First-principles data

C in place of one Ru atom 4.6 Å below the Ru(10-10) surface, C relaxes off the site / r²SCAN+rVV10 on rescaled rev-vdW-DF2 geometries (remark: the same calculation in rev-vdW-DF2 missed its lab check on pure metals) / substitution energy (C taken from gaseous CH4 minus 2 H2, Ru returned to solid Ru): 4.82 eV
Ga in place of one Ni atom in the top plane of the ferromagnetic Ni(111) surface / rev-vdW-DF2 / height of Ga above the clean surface's top atoms: 0.21 Å / displacement of Ga from the lattice site: 0.21 Å / distance from Ga to the nearest Ni: 2.49 Å / Bader charge of Ga: 0.31 e / change in the slab's magnetic moment: -1.9 μB / largest displacement of a host atom: 0.01 Å
In$_2$Li$_3$ in R$\bar{3}$m, No. 166, at the r2SCAN equilibrium geometry / r²SCAN / ballistic conductance per area (across the (0001) plane): 0.371 ×10¹⁵ S/m² / ballistic conductance per area (across the (10-10) plane): 0.462 ×10¹⁵ S/m² / ballistic conductance per area (across the (11-20) plane): 0.464 ×10¹⁵ S/m² / ballistic conductance per area (across the (10-11) plane): 0.445 ×10¹⁵ S/m²
gas-phase dissociation ZnCpMe → ZnCp + CH3 / ωB97M-V//ωB97X-D3(BJ) (remark: not checked against measurements) / bond dissociation energy at 0 K: 3.09 eV
α-cristobalite SiO2(101) with 4.9 single silanols per nm², etch step (*O)2SiF2 + MeOH(g) → (*O)SiF2(OCH3) + *OH (MeOH breaking the Si-O back bond; once the site has reacted with 1 HF), 1.63 nm² cell / r²SCAN+rVV10 / highest occupied level of the slab (before the step, relative to vacuum): -8.20 eV / lowest unoccupied level of the slab (before the step, relative to vacuum): -1.59 eV / change in the cell's outward dipole (at the transition state, from the surface before the step): 0.24 e Å
otherwise H-covered 4H-SiC(000-1) with bilayer steps, reaction SiH3* + H* → SiH2* + H2(g) (elimination from an adsorbed fragment; the group's H leaves with the other site's H) at an atom of a step's edge and the lower terrace's nearest (Si-SiH3 and C-H), 2.62 nm² cell / r²SCAN+rVV10 / H-H distance at the transition state (a bond that the reaction forms): 0.95 Å / Si-H distance at the transition state (a bond that the reaction breaks): 1.74 Å / C-H distance at the transition state (a bond that the reaction breaks): 1.60 Å / lower bound on the transition state's imaginary frequency: 1327 cm-1
gaseous RuO(N(CH3)2)F3 / PW6B95-D3(BJ)//ωB97X-D3(BJ) / energy of the triplet relative to the singlet: 33.6 kJ/mol
amorphous InGaZnO4, In atom (neighbours O at 2.09, 2.17, 2.19, 2.20 and 2.20 Å; nearest metal Zn at 2.89 Å; 2.5 Å from the defect) at an O vacancy (charge +2; the missing O was bonded to 2 In and 1 Ga; nearest metals Ga at 2.4 Å, In at 2.5 Å, In at 2.5 Å, Ga at 3.0 Å and Zn at 3.1 Å) / LAK on r²SCAN geometries (remark: such values missed their lab check, which had only other elements; a learned potential made the glass) / quadrupole coupling C_Q of ¹¹⁵In: 269 MHz / field-gradient asymmetry η: 0.49
wurtzite GaN co-doped with Ca (8.33% of cation sites) and Sn (8.33% of cation sites), fully relaxed Ga$_{40}$Ca$_4$Sn$_4$N$_{48}$ supercell, one special quasi-random structure / r²SCAN (remark: not checked against measurements) / static permittivity perpendicular to c (at fixed strain): 10.37 / static permittivity along c (at fixed strain): 11.94
diamond cubic Si in Fd-3m, Pt on Si's site next to interstitial O, charge -1, spin 1/2, about Cs symmetry, nucleus: Si with 1 Pt at 2.29 Å and 3 Si at 2.32 to 2.40 Å, 2.29 Å from the atom with the most spin / DD-PBE0 on HSE06 geometries (remark: sensitive to the k-mesh) / net spin on the atom (in its Voronoi cell): 0.027 electrons
amorphous HfO$_2$ with 6.7 OH per 100 Å² of surface, reaction PH2(tBu) → PH(tBu)* + H* (PH2(tBu) = (tert-butyl)phosphine), cell footprint 1.19 nm², gas pressure set to 10 Pa / transition-state theory on ωB97M-V//r²SCAN+rVV10 (remark: r2SCAN+rVV10 missed its lab check on sticking probabilities; from a constrained structure, not a true saddle; one patch of a glass that a learned potential made; with estimated vibrations) / log10 of the rate constant of the reaction from the adsorbed state in s⁻¹ (250 °C): -8.5
AsGa in F$\bar{4}$3m, No. 216, isotropic in-plane tensile strain, (100) orientation, out-of-plane lattice spacing optimized / r²SCAN / lowest phonon frequency (over a small supercell's wavevectors without the translations, negative if imaginary, at 18% biaxial strain): 1.77 THz
reaction InF$_2$I(g) + e⁻ → InF$_2$⁺(g) + I(g) + 2e⁻ / r²SCAN-D4//ωB97X-D3(BJ) (remark: not checked against measurements) / thermochemical threshold energy at 0 K: 11.63 eV
wurtzite AlN with Zn on 12.5% of the cation sites and compensating vacancies on 4.17% of the N sites, unstressed, one Al$_{42}$Zn$_6$N$_{46}$ SQS, uniform polarity inversion across the flat-layer hexagonal state / r²SCAN (remark: not checked against measurements) / switching barrier: 214.6 meV per formula unit / energy of the reversed state relative to the start, with the dopants left in place: 20.9 meV per formula unit
the reaction Al(CH3)3Br* + MoO2Br* → Al(CH3)2Br* + MoO2(CH3)Br* on Mo(321) / RPBE//rev-vdW-DF2 (remark: the program warned about an electronic state; close to its periodic image, so may depend on the cell's size; the path may rise further; only an estimate, as no saddle converged; further bonds break past the saddle) / activation barrier from the separately adsorbed reactants: 0.38 eV
the gas-phase oxidative addition Ru(cymene) + HI → RuH(cymene)I, cymene: p-cymene / ωB97M-V//ωB97X-D3(BJ) (ωB97X-V for some structures) (remark: this method missed its lab check on activation energies) / activation enthalpy at 298 K (from separated reactants, triplet path): -64.4 kJ/mol
OH- and H-covered (10$\bar{1}$0) face of GaN (one OH on each topmost gallium, one H on each topmost nitrogen), etch step *Ga + *OH + HF(g) + HF(g) → *Ga-F + HF(g) + H2O(g) (HF turning OH into H2O, with a second HF as the proton's relay), lateral cell size: 0.99 nm² / rev-vdW-DF2//r²SCAN+rVV10 (remark: not checked against measurements; a higher saddle may lie on the way; the saddle covers only a later part of the step; the saddle covers only part of the step) / reverse barrier (from the adsorbed products): 0.03 eV
Ge(110) with a monolayer of H (one on each outermost Ge atom), etch step (*Ge)(*GeH)2GeH + MeOH(g) → (*Ge)(*GeH)2Ge(OCH3) + H2(g) (MeOH replacing H), lateral cell size: 1.36 nm² / r²SCAN+rVV10 / zero-point correction to the activation barrier (from the adsorbed state): -0.14 eV / zero-point correction to the transition-state energy (relative to the separated reactants): -0.12 eV / zero-point correction to the adsorption energy before reaction: 0.02 eV / zero-point correction to the reaction energy (from the separated reactants to the separated products): -0.19 eV
the reaction SiCl2N(CH3)2* → SiClN(CH3)2* + Cl* on Si-terminated TiSi(210) (axes b < c < a) / r²SCAN+rVV10//rev-vdW-DF2 (remark: the same calculation in rev-vdW-DF2 missed its lab check) / activation barrier from the adsorbed reactant: 0.06 eV
gas-phase dissociation Ta(NtBu)Br3 → TaBr3 + NtBu / B2GP-PLYP-D3(BJ)//ωB97X-D3(BJ) (remark: not checked against measurements; a ground state's spin is unsure) / bond dissociation energy at 0 K: 6.85 eV
anatase O$_2$Ti, complex of an Al substitutional on Ti and a vacancy on the O sublattice, charge +2, spin 1/2, about C1 symmetry, nucleus: O with 3 Ti at 1.93 to 2.00 Å, 2.71 Å from the atom with the most spin / DD-PBE0 on HSE06 geometries (remark: the defect's images may have set the spin's place) / isotropic ¹⁷O hyperfine coupling a: -7.89 MHz / axial ¹⁷O hyperfine coupling b (A∥ = a + 2b): -7.31 MHz / quadrupole coupling eQVzz/h of ¹⁷O: -1.09 MHz / net spin on the atom (in its Voronoi cell): 0.042 electrons
AlRu in Pm$\bar{3}$m, No. 221 / PBEsol on rescaled r²SCAN geometries (remark: not checked against measurements) / bulk ballistic conductance per area at 300 K (along [011]): 1.37 ×10¹⁵ S/m²
gaseous BH(NH2), name: amidohydridoboron / r²SCAN-D4//ωB97X-D3(BJ) (remark: not checked against measurements) / vertical ionization energy: 8.26 eV / adiabatic ionization energy: 7.11 eV
a-In–Ga–Zn–O with cation ratio In:Ga:Zn = 2:1:1, O atom (bonded to 2 In and 1 Ga; 3.47 Å from the defect) at an O vacancy holding two H (charge +2; as one H on metal and a hydroxyl; the missing O was bonded to 2 In and 2 Zn; nearest metals Zn at 1.9 Å, In at 2.2 Å, In at 2.2 Å, Zn at 2.6 Å and Zn at 3.5 Å) / LAK on r²SCAN geometries (remark: such values missed their lab check; a learned potential made the glass) / quadrupole coupling C_Q of ¹⁷O: 4.68 MHz
gas-phase dissociative ionization e⁻ + SeMe(CF3) → Se(CF3) + CH3⁺ + 2 e⁻ / ωB97M-V//ωB97X-D3(BJ) (remark: not checked against measurements) / thermochemical threshold energy at 0 K: 12.54 eV
Ne–Xe pair (neutral atoms, isolated), lowest electronic state found, unrestricted calculation / scalar-relativistic r²SCAN / net number of unpaired spins (1.1 Å apart): 0.00 / net number of unpaired spins (1.2 Å apart): 0.00 / net number of unpaired spins (1.3 Å apart): 0.00 / net number of unpaired spins (1.4 Å apart): 0.00 / net number of unpaired spins (1.5 Å apart): 0.00 / net number of unpaired spins (1.6 Å apart): 0.00
monoclinic P21/c HfO$_2$ co-doped with Ba (3.12%) and Nb (6.25%) on the cation sublattice, fully relaxed Hf$_{29}$Nb$_2$BaO$_{64}$ supercell, one special quasi-random structure / LDA / mean static permittivity (at fixed strain): 18.9 / lowest principal static permittivity (at fixed strain): 15.1 / middle principal static permittivity (at fixed strain): 19.9 / highest principal static permittivity (at fixed strain): 21.8
2H-Se$_2$W, Ti substitutional on W / G0W0@r²SCAN + r²SCAN+rVV10 relaxation energies (remark: less sure for a partly filled d or f shell; a lower state may be missing; not converged with the cell's size; not checked against measurements) / transition level above valence band (0/-1): 0.34 eV
an N vacancy near the interface of Si3N4 on Si(111), 5.1 Å into the amorphous Si3N4 from interface 2, at a site bonded to 3 Si / r²SCAN (remark: one site in one model; shallow levels aren't counted) / stable charge across the gap of Si: 1 e
H-terminated Si$_{0.5}$Ge$_{0.5}$(001)-(2×1), pseudomorphically strained to Si (−2.0%), reaction BH3(g) + H* → BH2* + H2(g) (exchange with a surface group; the two bonds swap partners) at a surface Si atom, 2.36 nm² simulation cell / r²SCAN+rVV10 (remark: not checked against measurements; one random arrangement of the alloy) / adsorption energy before reaction (negative if bound): -0.83 eV
a-In-Ga-Zn-O (In:Ga:Zn = 4:1:1) containing an O_i defect, where, in charge state 0, a peroxide bond joins an O lying 2.12 and 2.29 Å from two In atoms to an O lying 2.07 Å from Ga and 2.17 and 2.49 Å from two In atoms / r²SCAN (remark: a learned potential made the glass; not checked against measurements, and a related check on crystals missed; a single hole may be bound too weakly; one site in one model; includes a lasting rearrangement of the glass) / effective correlation energy U: -0.20 eV
hydroxylated wurtzite ZnO(0001) with 5.6 bridging OH per nm², plus 5.5 HCl per nm² adsorbed on it, in-plane supercell area: 1.08 nm2 / r²SCAN+rVV10 (remark: a rebuilt layer, which a real surface needn't reach; the polar slab has an unscreened field) / mean Bader charge before the modification (surface O bonded to 1 H of the added atoms): -1.25 e / mean Bader charge after the modification (surface O bonded to 1 H of the added atoms): -1.23 e / mean length of the intact back bonds to Zn before the modification (surface O bonded to 1 H of the added atoms): 2.167 Å / mean length of the intact back bonds to Zn after the modification (surface O bonded to 1 H of the added atoms): 1.999 Å